Calculated properties

- tetragonal manganese silver indium telluride MnAgIn<sub>2</sub>Te<sub>4</sub> in I-42m, tetragonal, Fe incorporated on the Mn sublattice, 1 in 4: r2SCAN meta-GGA substitution energy 0.85 eV